With r2SCAN, we obtain for the (120) surface of Th3GeSi (Cmmm) a surface energy of 1.37 J/m2.